Compound; Case; Theory; Remark; Vertical emission energy for radiative capture of an electron by the defect in charge state +1 [eV]; Vertical photoionization energy for electron emission from charge state 0 [eV]
m-hafnia; Au_i center, overall spin moment 0 μB when the defect charge is +1, 1 μB when it is 0; r2SCAN; "one charge is never the lowest (negative U); such energies were too low in their lab check"; 0.26; 2.49